Calculated properties

Al vacancy on Al/Cu-terminated D513 Cu2Al3(10-10), unreconstructed, termination with the lowest surface energy by PBEsol + transition-state theory with r²SCAN vibrations (remark: the same calculation in r2SCAN missed its lab check on pure metals' adatoms; its lowest form is Cu vacancy plus Cu on Al's site; a lower form of the defect may exist; this ideal face wouldn't be stable in equilibrium) -> log10 of the defect's own diffusion coefficient in cm²/s at 300 °C (along [010]) -12.6, log10 of the surface mass-transport diffusivity δD in cm³/s at 100 °C (along [010], stoichiometric crystal) -31.1, log10 of the surface mass-transport diffusivity δD in cm³/s at 300 °C (along [010], stoichiometric crystal) -23.6, log10 of the surface mass-transport diffusivity δD in cm³/s at 400 °C (along [010], stoichiometric crystal) -21.5
orthorhombic Ni5Al3 (Cmmm, orthorhombic), aluminum vacancy defect (Vac_{Al}), with b the longer of the a and b axes by RPBE + transition-state theory with r²SCAN vibrations (remark: the same calculation in r2SCAN missed its lab check on diffusion in compounds) -> log10 of the defect's own diffusion coefficient in cm²/s at 300 °C (along b) -17.5
ZrSi2 (Cmcm), interstitial Zr by r²SCAN + transition-state theory with r²SCAN vibrations (remark: this method missed its lab check on diffusion in compounds; a lower path may exist) -> log10 of the defect's own diffusion coefficient in cm²/s at 300 °C (along b) -37.5
hexagonal palladium silicide (P-62m, hexagonal), Pd-Si divacancy by RPBE + transition-state theory with r²SCAN vibrations (remark: the same calculation in r2SCAN missed its lab check on diffusion in compounds; the vibrations may not be converged with the k-points; a lower path may exist; may depend on the cell's size; the crystal distorts easily, so it may depend on the cell; may be far off, as the crystal is nearly unstable) -> log10 of the defect's own diffusion coefficient in cm²/s at 300 °C (in the basal plane) -9.7